Task: estimate the PBEsol+DMFT result for Sc4RhAu2Ga (R-3m) (at 6 GPa).
Answer: long-time d-shell moment in the paramagnet (maximum over sites) 0.030 Bohr magnetons, max. d-shell μ_inst 1.174 Bohr magnetons and quasiparticle mass enhancement 1.008